Computed values

Compound, Case, Functional, Remark, Result
a-In–Ga–Zn–O with cation ratio In:Ga:Zn = 3:1:1, "O atom (of a hydroxyl; neighbours Ga at 1.92 Å (which has 6 O), Zn at 2.03 Å (5 O), In at 2.59 Å (6 O); H at 0.984 Å; 0.98 Å from the defect) at interstitial H (charge +1; as a hydroxyl; nearest metals Ga at 2.4 Å, Zn at 2.4 Å, Zn at 2.7 Å, In at 3.0 Å and In at 3.2 Å), 1 eV broadening, energy scale calibrated to ZnO's measured peak", r2SCAN with a full core hole, such values missed their lab check; a learned potential made the glass, onset of the O K-edge absorption (where the cross-section reaches 0.25 Mb) 533.93 eV; centroid of the O K-edge absorption (over 528 to 548 eV) 539.66 eV; peak energy of the O K-edge absorption (1st of 2 peaks) 536.3 eV; peak energy of the O K-edge absorption (2nd of 2 peaks) 539.8 eV
amorphous Ga-Zn oxide (Ga:Zn = 5:1), "O atom (neighbours Ga at 1.87 Å (which has 4 O), Ga at 1.89 Å (4 O), Ga at 2.03 Å (5 O), Zn at 2.49 Å (5 O)), defect-free, quenched sample 8, 1 eV broadening, energy scale calibrated to ZnO's measured peak", r2SCAN with a full core hole, such values missed their lab check; a learned potential made the glass, onset of the O K-edge absorption (where the cross-section reaches 0.25 Mb) 532.74 eV; centroid of the O K-edge absorption (over 528 to 548 eV) 538.88 eV; peak energy of the O K-edge absorption (1st of 2 peaks) 534.5 eV; peak energy of the O K-edge absorption (2nd of 2 peaks) 538.7 eV
a-InGaZnO4 (cooling rate 270 K/ps), "O atom (neighbours Zn at 1.96 Å (which has 4 O), In at 2.10 Å (4 O), In at 2.24 Å (6 O), In at 2.37 Å (6 O)), defect-free, quenched sample 6, 1 eV broadening, energy scale calibrated to ZnO's measured peak", LAK with a full core hole on r2SCAN geometries, such values missed their lab check; a learned potential made the glass, onset of the O K-edge absorption (where the cross-section reaches 0.25 Mb) 531.58 eV; centroid of the O K-edge absorption (over 528 to 548 eV) 538.00 eV; peak energy of the O K-edge absorption (the only peak) 534.8 eV
a-InGaO (In:Ga = 2:1), "O atom (neighbours Ga at 1.84 Å (which has 4 O), In at 2.19 Å (5 O), In at 2.44 Å (5 O), In at 2.44 Å (6 O); 2.33 Å from the defect) at an O vacancy (charge 0; the missing O was bonded to 2 In and 2 Ga; nearest metals Ga at 1.6 Å, In at 2.1 Å, Ga at 2.2 Å, In at 2.4 Å and Ga at 3.4 Å), 1 eV broadening, energy scale calibrated to ZnO's measured peak", r2SCAN with a full core hole, such values missed their lab check; a learned potential made the glass; the structure isn't a minimum in HSE06, onset of the O K-edge absorption (where the cross-section reaches 0.25 Mb) 531.12 eV; centroid of the O K-edge absorption (over 528 to 548 eV) 538.30 eV; peak energy of the O K-edge absorption (1st of 3 peaks) 532.6 eV; peak energy of the O K-edge absorption (2nd of 3 peaks) 537.6 eV; peak energy of the O K-edge absorption (3rd of 3 peaks) 545.4 eV
a-InGaO (In:Ga = 1:5), "O atom (neighbours Ga at 1.88 Å (which has 4 O), Ga at 1.90 Å (4 O), Ga at 1.93 Å (4 O); 3.81 Å from the defect) at an O vacancy (charge +2; the missing O was bonded to 3 Ga; nearest metals Ga at 1.7 Å, Ga at 2.1 Å, Ga at 2.2 Å, Ga at 2.5 Å and Ga at 3.3 Å), 1 eV broadening, energy scale calibrated to ZnO's measured peak", r2SCAN with half a core hole, such values missed their lab check; a learned potential made the glass, onset of the O K-edge absorption (where the cross-section reaches 0.25 Mb) 532.98 eV; centroid of the O K-edge absorption (over 528 to 548 eV) 539.06 eV; peak energy of the O K-edge absorption (1st of 3 peaks) 535.6 eV; peak energy of the O K-edge absorption (2nd of 3 peaks) 537.4 eV; peak energy of the O K-edge absorption (3rd of 3 peaks) 540.7 eV
a-GaZnO (Ga:Zn = 1:1), "O atom (neighbours Ga at 1.82 Å (which has 4 O), Ga at 1.90 Å (3 O), Zn at 1.96 Å (4 O); 3.5 Å from the defect) at an O vacancy (charge 0; the missing O was bonded to 3 Ga; nearest metals Ga at 1.5 Å, Ga at 1.9 Å, Ga at 2.1 Å, Zn at 3.2 Å and Zn at 3.6 Å), 1 eV broadening, energy scale calibrated to ZnO's measured peak", r2SCAN with half a core hole, such values missed their lab check; a learned potential made the glass; includes a lasting rearrangement of the glass, onset of the O K-edge absorption (where the cross-section reaches 0.25 Mb) 532.17 eV; centroid of the O K-edge absorption (over 528 to 548 eV) 539.07 eV; peak energy of the O K-edge absorption (the only peak) 537.6 eV
a-InZnO (In:Zn = 1:2), "mean spectrum of 8 random O atoms, defect-free, quenched sample 1, 1 eV broadening, energy scale calibrated to ZnO's measured peak", r2SCAN with half a core hole, such values missed their lab check; a learned potential made the glass, onset of the O K-edge absorption (where the cross-section reaches 0.25 Mb) 531.38 eV; centroid of the O K-edge absorption (over 528 to 548 eV) 538.50 eV; peak energy of the O K-edge absorption (1st of 2 peaks) 534.2 eV; peak energy of the O K-edge absorption (2nd of 2 peaks) 537.1 eV